Calculated properties

Q: What does r2SCAN + spin-orbit coupling give for valence-band holes in Nb2Ir2InSb (I-42d) (remark: The undoped crystal's own electrons and holes change the coefficient by 10 μV/K or more up to 10¹⁸ per cm³ at 600 K and up to 10¹⁹ at 900 K, and the second set's often at heavier doping and lower temperature too. Those values, of which some even have their sign reversed, hang on the gap, and on giving electrons and holes the same relaxation time. HSE06 gives these bands a gap of 1.00 eV)?
A: The Seebeck coefficient α for a doping density of 1e+18/cm³ at room temperature is 450 μV K⁻¹, the Seebeck coefficient α for a doping density of 1e+19/cm³ at room temperature is 256 μV K⁻¹, the Seebeck coefficient α for a doping density of 1e+20/cm³ at room temperature is 97 μV K⁻¹ and the Seebeck coefficient α for a doping density of 1e+21/cm³ at room temperature is 56 μV K⁻¹.

Q: What does HSE06 + spin-orbit coupling give for valence-band holes in barium tungstate-II (remark: The holes are so heavy that they may hop rather than move in bands, which the calculation assumes)?
A: The Seebeck coefficient α for a doping density of 1e+18/cm³ at room temperature is 656 μV K⁻¹, the Seebeck coefficient α for a doping density of 1e+19/cm³ at room temperature is 458 μV K⁻¹, the Seebeck coefficient α for a doping density of 1e+20/cm³ at room temperature is 265 μV K⁻¹ and the Seebeck coefficient α for a doping density of 1e+21/cm³ at room temperature is 102 μV K⁻¹.